Computed values

| crystal | system | functional | remark | N–H bond length [angstrom] | N–C bond length to the adsorbate [angstrom] | H-bond distance between its own H and the accepting N atom [angstrom] |
|---|---|---|---|---|---|---|
| β-Si3N4(0001) with 6.0 NH2 and 6.0 NH per nm² | surface N atom (bonded to 2 H, and to C of the adsorbate; donating an H bond to N; 0.8 Å above the adsorbate-free surface's top heavy atom) beside reacted CO (turned into CH2NO (with NH2 from the slab, on Si)), coverage 0.67 per nm² | r2SCAN+rVV10 | other products may be lower | 1.01 | 1.36 | 2.33 |